Formula & Space group & Case & Functional & Remark & Mean in-plane stress, positive in tension [GPa] \\
\hline
arsenopyrite iron arsenic sulfide & - & +2% (100) biaxial strain & PBEsol & - & 7.855 \\
In3AlO6 & R3 & -2% biaxial strain in the (10-10) plane & LDA & - & -6.077 \\
L10 TiGa & - & +1.2% (001) biaxial strain & PBEsol & doubtful & 2.317 \\
LuAl3O6 & R3 & +2.25% biaxial strain in the (11-20) plane, other dimensions held & PBE & - & 8.607 \\
m-hafnium oxide & - & +2.4% (001) biaxial strain & PBEsol & - & 9.881 \\
Ge₂Ga₂Te₅ & P-3m1, no. 164 & (0001)-plane biaxial strain: +2.4%, cell clamped out of plane & rev-vdW-DF2 & - & 2.176 \\
Pb₂ZrNbO₆ & P4mm, no. 99 & +2.4% (001) biaxial strain & r²SCAN & - & 5.340 \\
ScGaO₃ & R3c, no. 161 & -2% (0001) biaxial strain & PBE & - & -7.777 \\